Simulation summary

Task: estimate the scalar-relativistic MP2 result for an isolated neutral O–Ni atom pair (lowest electronic state found, classical scattering by the repulsive part of the potential, by centre-of-mass energy) (remark: not checked against measurements).
Answer: transport cross-section σtr at E = 100 eV 2.04 Å², transport cross-section σtr at E = 300 eV 1.18 Å², transport cross-section σtr at E = 1000 eV 0.595 Å² and transport cross-section σtr at E = 3000 eV 0.264 Å²

Task: estimate the LAK result for BiSnK₂ (space group Pbcm) (r2SCAN structure, axes c < a < b) (remark: without dispersion, so weakly bound layers or chains may lie too far apart).
Answer: average Fermi velocity 7.64 ×10⁵ m/s

Q: What does PBE0-D3(BJ)//ωB97X-D3(BJ) give for the gas-phase reaction MoO2Br2 + HOSiH2OSiH2OH → MoO(OSiH2OSiH2OH)(OH)Br2 (path: proton relay through the neighboring OH; second reactant: a molecular model of a pair of neighbouring silanols; surface modeled: silica) (remark: not checked against measurements; the direct proton transfer may be lower)?
A: The enthalpy barrier at 298 K with respect to the free reactants on the singlet potential energy surface is 29.3 kJ mol⁻¹.

Task: estimate the HSE06 hybrid DFT result for a Re dopant on a Si site (Re_Si) in 3C-SiC.
Answer: emission FWHM at 300 K for electron capture in charge state +2 0.45 eV